zinc-blende SiGe in F-43m | r²SCAN (remark: doubtful) | mixing enthalpy (reference states: Si and Ge, both in space group Fd-3m) 22.53 meV per atom
cubic Si<sub>5</sub>Ge<sub>3</sub> in P-43m | Tersoff (force field) | mixing enthalpy (reference states: Si and Ge, both in space group Fd-3m) 7.872 meV per atom